Calculated properties

| crystal | symmetry | case | theory | remark | surface energy σ [J/m^2] | observed |
|---|---|---|---|---|---|---|
| CaMnO2 (10-14) surface | R-3m | - | r2SCAN+U | - | 0.74 | - |
| Al2O3 (10-1) surface | C2/c | - | DFT-PBEsol | - | 1.50 | Al2O3 (phase not stated): mean surface energy = 0.905 J/m² (face) |
| LuCuSe2 | P3m1 | (01-12) surface | DFT-r2SCAN | - | 0.46 | - |
| Cu5O5N (-113) surface | P-1 | - | r2SCAN+U+rVV10 | may be polar | 1.15 | - |
| NaY2Al7C7 (11-20) surface | R3m | - | DFT-r2SCAN | - | 2.00 | - |
| CoNiGaGe2 | P3m1 | (0001) surface, no spin | DFT-PBEsol | - | 1.06 | - |
| Hf11N15 (510) surface | C2/m | - | DFT-r2SCAN | - | 1.11 | - |
| Cs11LiPd6I12Cl24 (1-20) surface | P1 | - | DFT-r2SCAN | - | 0.12 | - |
| Co3Si | Cmcm | (221) surface | DFT-r2SCAN | - | 2.14 | - |
| CuCrO4 | Cmcm | (011) surface | r2SCAN+U+rVV10 | - | 0.73 | - |
| Cu3SbSe3 (230) surface | Pnma | - | r2SCAN+rVV10 | - | 0.46 | - |
| HgBe3I6 (0001) surface | R-3 | - | r2SCAN+rVV10 | - | 0.21 | - |
| Ni11Fe2O14 | P-1 | (2-12) surface | DFT-r2SCAN | - | 1.08 | - |
| MoS3 (10-2) surface | P21/m | - | r2SCAN+rVV10 | - | 0.22 | - |
| Y7Ga16Sb (11-1) surface | Cm | - | DFT-r2SCAN | - | 0.95 | - |
| La8PdTa6WO32 (100) surface | P1 | - | DFT-r2SCAN | - | 1.07 | - |